Formula & Space group & Theory & Result \\
\hline
cubic nickel iron chromium sulfide (NiFeCr$_4$S$_8$) & F$\bar{4}$3m & r²SCAN & Ni 3d orbital occupancy per atom 8.6; Ni 3d-band center vs. E$_F$ (occupied states) -1.87 eV; Fe 3d orbital occupancy per atom 6.2; Fe 3d-band center vs. E$_F$ (occupied states) -4.20 eV; Cr 3d orbital occupancy per atom 4.7; Cr 3d-band center vs. E$_F$ (occupied states) -2.59 eV \\
Pd8AgTe2 & C2/m & r²SCAN & real relative permittivity (n² − k²) at 633 nm -7.2; ε$_2$ at 633 nm 22 \\
monoclinic Cu$_2$B$_2$Se$_3$S & C2 & r²SCAN & magnitude of the B quadrupole coupling constant 0.076 MHz; highest nuclear quadrupole resonance frequency of boron 0.044 MHz; V$_{zz}$ at the S nucleus -11.4 ×10²¹ V/m²; S-site field-gradient asymmetry parameter 0.88; magnitude of the S quadrupole coupling constant 19.2 MHz; highest nuclear quadrupole resonance frequency of sulfur 10.7 MHz \\
trigonal MgAgAu$_2$Zn$_2$ intermetallic & P$\bar{3}$m1 & r²SCAN & unscreened plasma energy of the conduction electrons 8.04 eV; minimum principal-axis bare plasma energy ħω_p,min 7.36 eV; lowest plasmon frequency 11.11 eV; plasmonic FOM (−Re ε/Im ε) at 633 nm 2.4; solar absorptance of an opaque sample 17 %; T$_{vis}$ of a 10 nm film 32 % \\
tetragonal KAgPo & P4/nmm & r²SCAN+rVV10 & average Bader volume of K 22.7 Å^3; average Bader volume of Ag 23.3 Å^3; average Bader volume of Po 49.3 Å^3 \\
Sc3SbP & Pmmn & r²SCAN & cell volume per atom 21.8 A^3/atom \\
orthorhombic SrPdIn intermetallic & Pnma & r²SCAN & elastic stiffness C44 36.3 GPa; elastic stiffness C55 23.5 GPa; elastic stiffness C66 23.4 GPa \\
B20 MnGe & - & r²SCAN & Mn-3d N(E$_F$) per eV per Mn atom 0.55; Ge-4s N(E$_F$) per eV per Ge atom 0.029; Ge-4p N(E$_F$) per eV per Ge atom 0.19 \\
monoclinic magnesium tantalum fluoride (MgTaF$_6$) & C2/m & r²SCAN & volume magnetization μ$_{0M}$ 0.10 T \\
rhombohedral sodium lithium cadmium chloride (NaLiCd$_2$Cl$_6$) & R3 & r²SCAN & magnitude of the Li quadrupole coupling constant 0.010 MHz; highest nuclear quadrupole resonance frequency of lithium 0.005 MHz \\
tetragonal lanthanum zinc arsenide (La$_2$ZnAs$_4$) & I$\bar{4}$m2 & r²SCAN & average Bader volume of La 21.6 Å^3; average Bader volume of Zn 15.1 Å^3; average Bader volume of As 27.3 Å^3 \\
cubic zirconium osmium chloride (Zr$_6$OsCl$_{15}$) & Im$\bar{3}$m & r²SCAN+rVV10 & magnetic moment per atom 0.04 μB/atom \\